DFT results

- MoBO3 [R-3c], start: r²SCAN: DFT (r²SCAN) energy gap Eg of the r²SCAN calculation used as input to G₀W₀ 1.86 eV
- Cs4CoTiO6 [Amm2], start: r²SCAN: DFT (r²SCAN) energy gap Eg of the r²SCAN calculation used as input to G₀W₀ 1.33 eV
- NiPdO3 [R-3], start: r²SCAN: DFT (r²SCAN) energy gap Eg of the r²SCAN calculation used as input to G₀W₀ 1.40 eV